First-principles data

[r2SCAN+rVV10] a 6-atom Cu cluster on α-cristobalite SiO2(101) with 4.9 NH2 per nm², lowest form found, unreacted with the surface (remark: this method missed its lab check; may include a change of the surface itself; the surface is metastable, as it has a lower form): binding energy per atom relative to isolated adatoms (positive = bound) = 1.44 eV, energy cost of splitting off one atom as an isolated adatom = 1.93 eV, energy per metal atom referenced to the bulk phase of the metal = 1.63 eV, cohesive energy per atom of the adsorbed cluster, including its bonding to the surface, vs. free atoms (positive = bound) = 2.50 eV, energy required to break up into separate 4- and 2-atom clusters on the surface = 1.54 eV, energy required to break up into separate 3- and 3-atom clusters on the surface = 2.13 eV
[HSE06+D3(BJ)//r2SCAN+rVV10] Al2 cluster adsorbed on monolayer MoS2, lowest-energy structure found, unreacted with the surface (remark: the same calculation in r2SCAN+rVV10 missed its lab check; the program warned about an electronic state): binding energy per atom relative to isolated adatoms (positive = bound) = 0.06 eV, energy cost of splitting off one atom as an isolated adatom = 0.11 eV
[rev-vdW-DF2] W_2 on clean AlN(10-10), lowest-energy structure found, unreacted with the surface (remark: the same calculation in r2SCAN+rVV10 missed its lab check): binding energy per atom relative to isolated adatoms (positive = bound) = 1.64 eV, energy cost of splitting off one atom as an isolated adatom = 3.28 eV, energy per metal atom referenced to the bulk phase of the metal = 3.34 eV, cohesive energy per atom of the adsorbed cluster, including its bonding to the surface, vs. free atoms (positive = bound) = 5.39 eV
[r2SCAN+rVV10] a 5-atom Mg cluster on Si(111), with one H on each top Si atom, lowest form found, unreacted with the surface (remark: this method missed its lab check; a larger cell may hold a lower, longer shape; rests on an intact structure that is metastable against reacting with the surface): binding energy per atom relative to isolated adatoms (positive = bound) = 0.44 eV, energy cost of splitting off one atom as an isolated adatom = 0.53 eV, energy per metal atom referenced to the bulk phase of the metal = 1.27 eV, cohesive energy per atom of the adsorbed cluster, including its bonding to the surface, vs. free atoms (positive = bound) = 0.54 eV, energy required to break up into separate 3- and 2-atom clusters on the surface = 1.11 eV
[HSE06+D3(BJ)//r2SCAN+rVV10] Co_n cluster (n = 2) adsorbed on a 1T-phase HfS2 monolayer, lowest-energy structure found, unreacted with the surface (remark: the same calculation in r2SCAN+rVV10 missed its lab check; rests on an intact structure that is metastable against reacting with the surface): binding energy per atom relative to isolated adatoms (positive = bound) = -0.22 eV, energy cost of splitting off one atom as an isolated adatom = -0.44 eV, cohesive energy per atom of the adsorbed cluster, including its bonding to the surface, vs. free atoms (positive = bound) = 2.37 eV
[DFT-PBEsol] 5-atom Cu cluster on Ru(0001), with a full layer of H in fcc hollows, lowest-energy structure found, unreacted with the surface (remark: the same calculation in r2SCAN+rVV10 missed its lab check): binding energy per atom relative to isolated adatoms (positive = bound) = 0.47 eV, energy per metal atom referenced to the bulk phase of the metal = 0.79 eV, cohesive energy per atom of the adsorbed cluster, including its bonding to the surface, vs. free atoms (positive = bound) = 3.29 eV
[RPBE] palladium cluster containing 4 atoms, supported on tantalum(110), lowest-energy structure found, unreacted with the surface (remark: the same calculation in r2SCAN+rVV10 missed its lab check): binding energy per atom relative to isolated adatoms (positive = bound) = -0.01 eV, energy cost of splitting off one atom as an isolated adatom = 0.01 eV, cohesive energy per atom of the adsorbed cluster, including its bonding to the surface, vs. free atoms (positive = bound) = 4.36 eV, energy required to break up into separate 2- and 2-atom clusters on the surface = 0.06 eV
[DFT-PBEsol] a 4-atom Au cluster on monolayer WS2, lowest form found, unreacted with the surface (remark: the same calculation in r2SCAN+rVV10 missed its lab check): binding energy per atom relative to isolated adatoms (positive = bound) = 1.39 eV, energy cost of splitting off one atom as an isolated adatom = 2.19 eV, energy per metal atom referenced to the bulk phase of the metal = 1.43 eV, cohesive energy per atom of the adsorbed cluster, including its bonding to the surface, vs. free atoms (positive = bound) = 2.30 eV, energy required to break up into separate 2- and 2-atom clusters on the surface = 1.24 eV
[HSE06+D3(BJ)//r2SCAN+rVV10] Ta_2 supported on non-terminated Ge(100) with a p(2×2) buckled-dimer structure, lowest-energy motif found, surface reactions not excluded (remark: the same calculation in r2SCAN+rVV10 missed its lab check; may include a change of the surface itself; it reacts with the surface, and a lower structure may well be missing): binding energy per atom relative to isolated adatoms (positive = bound) = 0.16 eV, cohesive energy per atom of the adsorbed cluster, including its bonding to the surface, vs. free atoms (positive = bound) = 6.65 eV
[r2SCAN+rVV10] molybdenum cluster (n = 2) on a bare TaN(100) substrate in the distorted cubic phase, lowest-energy structure found, unreacted with the surface (remark: this method missed its lab check; rests on an intact structure that is metastable against reacting with the surface; the program warned about an electronic state; the slab's magnetism may be an artefact; a soft, vacancy-free slab, unlike the real crystal): binding energy per atom relative to isolated adatoms (positive = bound) = 0.73 eV, energy cost of splitting off one atom as an isolated adatom = 1.46 eV, energy per metal atom referenced to the bulk phase of the metal = 2.43 eV, cohesive energy per atom of the adsorbed cluster, including its bonding to the surface, vs. free atoms (positive = bound) = 3.56 eV
[rev-vdW-DF2] Sb5 cluster adsorbed on monolayer WSe2, lowest-energy structure found, unreacted with the surface (remark: the same calculation in r2SCAN+rVV10 missed its lab check): binding energy per atom relative to isolated adatoms (positive = bound) = 2.12 eV, energy cost of splitting off one atom as an isolated adatom = 1.55 eV, cohesive energy per atom of the adsorbed cluster, including its bonding to the surface, vs. free atoms (positive = bound) = 2.42 eV, energy required to break up into separate 3- and 2-atom clusters on the surface = 2.12 eV
[DFT-PBEsol] bismuth cluster containing 2 atoms, supported on copper(100), lowest-energy structure found, unreacted with the surface (remark: the same calculation in r2SCAN+rVV10 missed its lab check): binding energy per atom relative to isolated adatoms (positive = bound) = 0.12 eV, energy cost of splitting off one atom as an isolated adatom = 0.23 eV, cohesive energy per atom of the adsorbed cluster, including its bonding to the surface, vs. free atoms (positive = bound) = 3.78 eV